DFT results

Q: What does VASP (PBEsol) give for aluminum-doped 4H-SiC with a doping concentration of 10^17.9 cm⁻³, grown at 1750 °C and anion share 1?
A: The log10 of the holes per cm³ is 17.38, the log10 of the compensating charge per cm³ is 13.04 and the supersaturation is -1.42 eV.